Computed values

Ca2V2O7 in P-1, +1% biaxial strain in the (001) plane / GGA-PBEsol / static k value 15.8